Calculated properties

PBEsol+D3(BJ) run on ordered Ge0.5Si0.5C [P-4m2], +2.4% biaxial strain parallel to (001), zero out-of-plane strain finished: calculated bandgap energy = 1.5 eV